First-principles data

| crystal | space group | method | result |
|---|---|---|---|
| Y2Hf4Al3N3 | C2/c | r2SCAN | N_4d(E_F) of Y in states/(eV·Y atom) 0.63; N_5d(E_F) of Hf in states/(eV·Hf atom) 0.53; N_3p(E_F) of Al in states/(eV·Al atom) 0.15; N_2p(E_F) of N in states/(eV·N atom) 0.069 |
| La2Ni4AuSn3 | P-4m2 | r2SCAN | minimum Ni–Sn interatomic distance 2.51 Å; minimum Ni–Au interatomic distance 2.57 Å; minimum La–Ni interatomic distance 3.34 Å |